Relaxed structures from a DFT study of an O vacancy holding one H in amorphous In-Ta oxide (In:Ta = 5:1)

They can include metastable forms and reference structures, such as a clean host or a free molecule. Learned potentials proposed many of the starting structures, and made any amorphous part.

A periodic cell (HIn50O99Ta10, charge +1), relaxed in HSE06:
160
Lattice="12.9351 0 0 0 12.9351 0 0 0 12.9351" pbc="T T T"
In 2.254 1.294 0.057
In 10.17 3.528 0.129
O 8.272 4.25 0.157
In 3.166 4.693 0.174
In 10.148 8.274 0.332
Ta 11.322 0.666 0.466
In 7.022 5.941 0.518
O 2.817 8.359 0.597
O 9.573 12.638 0.829
O 3.447 2.828 0.869
O 11.415 4.827 1.171
O 6.107 8.711 1.205
O 6.205 2.031 1.349
O 0.456 6.437 1.254
O 0.27 10.086 1.252
O 7.065 11.838 1.261
In 5.386 0.06 1.354
O 8.621 7.009 1.429
H 11.416 7.966 1.542
O 3.895 11.231 1.484
O 10.645 2.104 1.679
O 12.053 12.411 1.664
O 2.903 5.479 2.033
In 1.036 8.259 1.962
O 9.65 9.854 1.956
O 1.893 0.705 2.095
In 4.273 9.271 2.131
In 1.733 11.561 2.073
In 5.097 3.351 2.421
O 6.047 5.31 2.368
In 7.753 8.879 2.48
Ta 12.508 5.371 2.629
In 11.615 10.451 2.641
In 8.697 11.85 2.563
O 2.353 9.473 2.95
O 0.46 3.799 3.06
In 9.07 5.814 3.192
In 0.635 1.729 3.306
O 5.295 0.133 3.401
O 8.718 3.809 3.368
In 9.841 2.09 3.664
O 11.093 6.103 3.657
O 0.854 6.393 3.734
O 12.638 8.882 3.748
O 3.598 3.607 3.815
O 7.686 10.484 3.801
O 0.492 11.508 3.823
Ta 2.501 5.301 3.854
In 5.646 6.65 3.925
O 7.736 7.308 3.912
O 5.277 8.75 3.897
O 8.225 0.537 4.058
O 11.731 1.312 4.151
O 10.456 11.352 4.233
O 6.229 2.57 4.425
O 3.694 6.484 4.462
Ta 6.353 0.687 4.748
In 1.462 9.84 4.83
O 3.27 10.911 5.039
O 1.659 1.331 5.095
In 12.031 12.421 5.142
In 11.832 7.663 5.158
In 7.62 3.856 5.301
In 8.962 10.271 5.375
O 9.056 5.432 5.521
In 3.14 2.722 5.633
O 1.865 4.474 5.567
In 5.125 9.993 5.596
O 6.358 5.678 5.684
O 9.807 8.366 5.806
O 4.484 1.025 5.888
O 9.377 2.592 5.85
O 5.955 11.905 5.91
In 2.568 12.604 5.903
In 7.943 7.212 6.031
O 1.899 8.233 6.027
O 7.138 9.238 6.44
O 11.884 6.116 6.481
O 0.678 11.519 6.454
In 10.523 4.457 6.559
O 12.086 9.27 6.734
O 6.98 1.028 6.767
O 11.277 0.31 6.914
In 9.162 0.686 6.859
O 12.254 3.456 6.877
O 8.915 11.537 7.021
In 0.666 5.037 7.168
O 4.032 6.653 7.217
O 4.024 3.468 7.288
Ta 5.321 0.167 7.511
O 7.067 3.769 7.462
In 5.27 5.083 7.46
O 4.213 9.372 7.454
Ta 2.8 7.923 7.618
In 12.712 1.639 7.664
O 3.59 12.259 7.685
O 1.832 1.336 7.85
In 10.542 8.284 7.864
O 8.578 6.971 7.987
Ta 0.106 10.466 8.02
In 7.56 10.422 8.174
O 1.55 6.538 8.311
O 1.525 9.462 8.411
O 9.705 4.362 8.65
O 6.067 11.738 8.707
O 8.973 1.561 8.815
Ta 8.176 3.279 8.858
In 3.109 2.739 9.017
O 4.909 1.287 9.063
O 1.174 3.861 9.089
O 6.278 6.175 9.056
O 11.541 7.016 9.127
O 8.979 9.145 9.11
O 11.611 9.807 9.25
O 0.395 11.902 9.24
In 4.552 9.909 9.428
In 2.207 12.8 9.355
O 12.001 1.698 9.583
Ta 7.643 7.419 9.56
O 3.325 8.095 9.719
O 6.495 9.054 9.684
O 3.935 4.529 9.757
In 2.083 5.497 10.063
In 10.504 5.628 10.215
In 10.4 0.682 10.298
O 3.695 11.66 10.276
O 7.314 3.642 10.392
O 9.067 12.039 10.488
In 12.438 8.252 10.587
In 5.455 0.054 10.712
O 2.182 1.584 10.701
O 8.741 6.523 10.695
In 9.917 10.213 10.683
In 5.281 5.641 10.834
In 0.263 2.747 10.9
O 1.043 6.975 11.194
O 11.491 4.171 11.352
O 1.31 9.482 11.368
O 7.029 1.05 11.587
Ta 2.698 8.181 11.636
O 6.287 11.268 11.634
O 6.487 7.13 11.707
O 4.29 9.398 11.66
O 3.441 6.318 11.767
O 11.214 6.919 11.847
O 11.572 12.461 11.79
O 1.395 4.34 11.903
O 11.425 9.576 11.933
O 10.074 1.718 12.053
In 6.505 9.243 12.116
O 8.639 9.296 12.123
In 0.022 10.976 12.254
In 3.569 11.248 12.345
In 12.702 5.602 12.431
In 8.031 12.311 12.377
O 4.259 0.324 12.528
In 6.837 2.879 12.464
O 5.491 4.554 12.598
O 0.024 1.728 12.816
O 1.709 12.068 12.768
